Task: estimate the r2SCAN meta-GGA result for CsAcTeSe [R3m].
Answer: formation energy per atom -1.93 eV atom⁻¹

Task: estimate the DFT-LDA result for YCuC2 [Amm2].
Answer: formation energy per atom -0.09 eV atom⁻¹

Task: estimate the SevenNet-l3i5 (machine-learned potential) result for SrAg5Ga [I-4m2].
Answer: formation energy per atom -0.18 eV atom⁻¹

Task: estimate the DFT (PBEsol) result for LaTiBN [P4/nmm].
Answer: formation energy per atom -0.83 eV atom⁻¹

Q: What does DFT (PBEsol) give for ordered Hf0.5Zr0.5O [P321]?
A: The formation energy per atom is -2.73 eV atom⁻¹.

Q: What does HSE06 hybrid DFT give for WNbSi2 [P4mm]?
A: The formation energy per atom is -0.35 eV atom⁻¹.

Q: What does r2SCAN meta-GGA give for Ba5SSe4 [Immm]?
A: The formation energy per atom is -2.40 eV atom⁻¹.

Task: estimate the r2SCAN meta-GGA result for Cu2CrS4 [P-42m] (remark: doubtful: it includes the strain energy of another functional's geometry).
Answer: formation energy per atom -0.45 eV atom⁻¹

Task: estimate the AM05 result for BeZnCd4S6 [Cm] (remark: doubtful: it includes the strain energy of another functional's geometry).
Answer: formation energy per atom -0.66 eV atom⁻¹

Task: estimate the optB88-vdW result for MoRu3RhAl3 [Amm2] (remark: doubtful: it includes the strain energy of another functional's geometry).
Answer: formation energy per atom -0.58 eV atom⁻¹

Task: estimate the vdW-DF-C09 result for SrTa2Pt2 [I4/mmm] (remark: doubtful: it includes the strain energy of another functional's geometry).
Answer: formation energy per atom -0.31 eV atom⁻¹

Q: What does DFT-LDA give for Ba4Tl3InBi3As [Cm] (remark: doubtful: it includes the strain energy of another functional's geometry)?
A: The formation energy per atom is -0.65 eV atom⁻¹.

Task: estimate the BEEF-vdW result for Al2ScPd3 [P4/mmm].
Answer: formation energy per atom -0.84 eV atom⁻¹

Task: estimate the HSE06 hybrid DFT result for As2Al2N3P [Pmm2] (remark: doubtful: it includes the strain energy of another functional's geometry).
Answer: formation energy per atom 0.04 eV atom⁻¹

Q: What does MS0 give for NbTaW [Imma]?
A: The formation energy per atom is 0.04 eV atom⁻¹.

Q: What does PBEsol+SOC give for TaW4Mo [Cmm2] (remark: doubtful: it includes the strain energy of another functional's geometry)?
A: The formation energy per atom is -0.03 eV atom⁻¹.